1. CH$_{3}$Br/γ-TiAl(110) (Al-terminated): rev-vdW-DF2 shortest bond from adsorbate Br to surface Al 2.91 Å, C-H bond length within the adsorbate 1.09 Å, C-Br bond length within the adsorbate 1.97 Å
2. the gas-phase dissociative ionization e⁻ + IrMeCl → IrCl⁺ + CH3 + 2 e⁻: ωB97M-V//ωB97X-D3(BJ) (remark: not checked against measurements; a ground state's spin is unsure) thermochemical threshold energy at 0 K 11.62 eV
3. a shorted capacitor of polar (Pca21) Hf0.5Zr0.5O2 (001) between Mo(110) electrodes, 8 cation planes thick, ordered alloy, bcc Mo strained to fit the film, abrupt single-domain model, polarization counted from cubic fluorite, with 1/2 O added for each outermost cation at its top interface, polarized toward the top interface, planes counted from the interface that the polarization points away from: r2SCAN+rVV10 (remark: not checked against measurements) mean cation Bader charge in cation plane 7 2.66 e, mean cation Bader charge in cation plane 8 2.45 e
4. pseudomorphic Os on Ti(0001): r2SCAN+rVV10 (remark: this method missed its lab check on wetting; the slab's magnetism may be an artefact) energy per atom to add monolayer 3 from the unstrained bulk metal 0.20 eV
5. near-interface oxygen vacancy in a-Al$_{2}$O$_{3}$/a-InGaZnO$_{4}$, z = 5.1 Å into a-InGaZnO$_{4}$ (z = 0 at interface 1), bonding neighbors: 2 Ga, 2 Zn, E$_{F}$ = 0 at the a-InGaZnO$_{4}$ VBM, O$_{2}$ molecules as chemical potential reference: r²SCAN (remark: one site in one model; includes a wider rearrangement of the stack; not converged with the cell's size; a lower structure may be missing; not checked against measurements) formation energy (charge +2) -0.50 eV
6. reaction Sc(SH)(g) + e⁻ → Sc(g) + SH⁺(g) + 2e⁻: PBE0-D3(BJ)//ωB97X-D3(BJ) (remark: not checked against measurements; a ground state's spin is unsure) thermochemical threshold energy at 0 K 13.71 eV
7. InGaZnO$_{4}$ quenched into the amorphous state at 3 K ps⁻¹, O atom (bonded to 2 In, 1 Ga and 1 Zn at 1.90 to 2.25 Å), undefected host, quenched structure no. 7: r²SCAN (remark: such values missed their lab check; a learned potential made the glass) quadrupole coupling C_Q of ¹⁷O 4.30 MHz, field-gradient asymmetry η 0.69
8. Ir(CH$_{2}$CHCCH$_{2}$)(a) → Ir(a) + CH$_{2}$CHCCH$_{2}$(a) on the (211) face of iridium: harmonic transition-state theory on RPBE//rev-vdW-DF2 (remark: the saddle is mainly another motion than the bond's breaking) log10 of the forward rate constant in s⁻¹ (200 °C) 2.1, log10 of the forward rate constant in s⁻¹ (300 °C) 4.1, log10 of the forward rate constant in s⁻¹ (400 °C) 5.5, log10 of the backward rate constant in s⁻¹ (300 °C, per site at unit coverages) 4.6